{"formula": "GeC3O8", "sg": "C2, No. 5", "xc": "AM05", "m_e* [m_0]": 0.88}
{"formula": "Al3P2As", "sg": "P3m1, No. 156", "xc": "GGA-PBE", "m_e* [m_0]": 0.33}
{"formula": "CsReS4", "sg": "I4_1/amd, No. 141", "xc": "GGA-PBEsol", "m_e* [m_0]": 0.93}
{"formula": "monoclinic AlNbO4", "case": "uniaxial strain ε = -0.5% along [001]", "xc": "GGA-PBEsol", "remark": "doubtful", "m_e* [m_0]": 1.30}
{"formula": "GdScO3", "sg": "P3m1", "case": "on the lattice of GdLuO3", "xc": "GGA-PBEsol", "remark": "doubtful", "m_e* [m_0]": 2.90}
{"formula": "InGaAl2N4", "sg": "Pm, No. 6", "case": "(001) in-plane biaxial strain of -1%", "xc": "GGA-PBE", "m_e* [m_0]": 0.22}
{"formula": "K2ClBr", "sg": "P4/mmm, No. 123", "xc": "GGA-PBE", "m_e* [m_0]": 0.42}
{"formula": "Cd5PbS6", "sg": "Cm, No. 8", "case": "in the unit cell of Cd5HgS6", "xc": "r2SCAN meta-GGA", "m_e* [m_0]": 0.31}
{"formula": "Ge3Sn2SiN8", "sg": "Pm", "xc": "GGA-PBEsol", "m_e* [m_0]": 0.23}
{"formula": "SnSi3O8", "sg": "P2/m", "xc": "GGA-PBE", "m_e* [m_0]": 0.39}
{"formula": "WSe3", "sg": "P4/ncc", "xc": "rev-vdW-DF2", "m_e* [m_0]": 0.37}
{"formula": "In2GaAl5N8", "sg": "P3m1", "case": "+1.6% biaxial strain in the (0001) plane", "xc": "GGA-PBE", "m_e* [m_0]": 0.22}
{"formula": "HfBr2", "case": "two-dimensional (2D) nanosheet", "xc": "r2SCAN meta-GGA", "remark": "doubtful", "m_e* [m_0]": 0.43}
{"formula": "GaAl3O6", "sg": "R3, No. 146", "case": "+2.4% equibiaxial strain in (0001), other strain components zero", "xc": "PBE+D3", "m_e* [m_0]": 0.34}
{"formula": "MoO3", "case": "two-dimensional (2D) nanosheet, in-plane strain: +1.5%, biaxial", "xc": "GGA-PBE", "m_e* [m_0]": 0.80}
{"formula": "Mg5ZnO6", "sg": "C2/m, No. 12", "xc": "PBEsol+U", "m_e* [m_0]": 0.33}
{"formula": "SnWO5", "sg": "Pmn2_1, No. 31", "case": "-3.6% uniaxial deformation along [001], cell otherwise fixed", "xc": "GGA-PBEsol", "m_e* [m_0]": 0.73}
{"formula": "Al3PAs2", "sg": "P3m1, No. 156", "xc": "GGA-PBE", "m_e* [m_0]": 0.33}
{"formula": "fergusonite YNbO4", "sg": "C2/c, No. 15", "case": "uniaxial strain ε = +2.25% along [001]", "xc": "GGA-PBEsol", "remark": "doubtful", "m_e* [m_0]": 1.39}
{"formula": "La2YScO6", "sg": "P3m1, No. 156", "xc": "WC", "m_e* [m_0]": 1.60}
{"formula": "Cd5S3Se2", "sg": "Cm, No. 8", "case": "(001) in-plane biaxial strain of -3%", "xc": "r2SCAN meta-GGA", "m_e* [m_0]": 0.12}
{"formula": "Y7GaN8", "sg": "P3m1, No. 156", "case": "in the unit cell of In7GaN8", "xc": "LAK", "m_e* [m_0]": 0.40}
{"formula": "SrC2N2Se2", "sg": "C2/c", "case": "-2.4% uniaxial strain along [001]", "xc": "GGA-PBEsol", "remark": "doubtful", "m_e* [m_0]": 1.46}
{"formula": "BaPbZr2O6", "sg": "P4/mmm, No. 123", "xc": "mBJ", "remark": "doubtful", "m_e* [m_0]": 0.70}